First-principles data

Within HISS, a vacant O site with NH introduced, near the interface of amorphous HfO2 on amorphous In2O3 (z = 0.6 Å into amorphous In2O3, with z = 0 at interface 1) (remark: one site in one model; a metastable level in HSE06; the glass itself may hold the carrier; the passivant doesn't stay bonded at the defect; the defect moves or rebonds away from this site; includes a wider rearrangement of the stack; the same calculation in HSE06 missed its lab check) is found to have an ε(+5/+4) − E_VBM, a-In2O3 of 2.05 eV.